Calculations on tetragonal Ag4 Al3 Zn1 (space group I4/mmm) with r2SCAN meta-GGA yield an ε2^inter(0.5 eV) of 20, an ε2^inter(0.75 eV) of 44, an ε2^inter(1 eV) of 55, an ε2^inter(1.25 eV) of 41, an ε2^inter(1.5 eV) of 30 and an ε2^inter(2 eV) of 15.
Calculations on orthorhombic Ca1 Cu4 Sr1 (space group Immm) with r2SCAN meta-GGA yield an ε1 at 633 nm of -5.5 and an optical dielectric constant (imaginary part, 633 nm) of 9.3.